Simulation summary

tetragonal BaO2 [I4/mmm], (001) surface, 13.7 Å film by DFT-r2SCAN → conduction band minimum below the vacuum level 1.81 eV
NiSi2 [Fm-3m], (110) surface, 13.5 Å film by DFT-r2SCAN → work function 4.70 eV; vs experiment: NiSi2 (Fm-3m): work function 5.03 eV
monoclinic PbCd2Zn3Se6 [Cm], neutral Cd-site vacancy (site 2 of 2), supercell of 36 atoms by DFT-PBE → mean outward relaxation of the nearest neighbours around the defect -0.401 Å, largest host-atom relaxation distance 1.164 Å
tetragonal SnZn4O5 [I-4] by DFT-PBEsol → atomic volume 13.0 A^3/atom
orthorhombic GeS by PBE0@PBE → calculated Eg 2.34 eV; vs experiment: band gap 1.6 eV
TiTaO4 [Cmmm], (010) surface, 10.1 Å film by r2SCAN+rVV10 → magnetization M 0.12 μB per atom
monoclinic Rb4PdPtC4 [C2/m], (010) slab, 10.7-Å-thick slab by DFT-PBE → conduction band minimum below the vacuum level 1.41 eV
Pd2Au [Cmcm], (001) surface, 4.0 Å film by MACE-MPA-0 (machine-learned potential) → surface energy 1.27 J/m²
rhombohedral BiSbS3 [R3m], freestanding sheet, 2-layer slab by r2SCAN+D3(BJ) → calculated Eg 0.80 eV
CaGaGe [P63/mmc], neutral Ge vacancy, 36-atom cell, from the pure elements by PET-OMAD-S (machine-learned potential) → defect formation energy 1.51 eV
orthorhombic Ni2GeSi [Pmn2_1], (010) slab, 10.5-Å-thick slab by DFT-PBEsol → work function 4.73 eV
rhombohedral HfZrN2Cl2 [R3m], freestanding sheet, 3-layer slab by optB88-vdW (remark: doubtful) → conduction band minimum below the vacuum level 4.85 eV
zinc-blende GaP [F-43m], neutral Ga-on-P antisite, 32-atom cell, P-rich by PBE+D3(BJ) (remark: doubtful: it includes the strain energy of another functional's geometry) → defect formation energy 3.55 eV
MoW3O8 [P-6m2] by PET-OMAD-S+D3(BJ) (machine-learned potential) (remark: doubtful: the cell and its end members may not have kept one structure) → WO2–MoO2 mixing energy (P63/mmc endmembers as reference) 0.183 meV/atom
hexagonal Laves phase ZrOs2, Hf dopant on a Zr site, 1 in every 12 substituted by DFT-PBEsol → substitution energy E_sub 0.01 eV
Au [Fm-3m], (111) surface, 4.7 Å film by DFT-PBE (remark: doubtful: it includes the strain energy of another functional's geometry) → surface energy 0.61 J/m²; vs experiment: Au (Fm-3m): mean surface energy 1.37 J/m² (measurement temperature uncertain)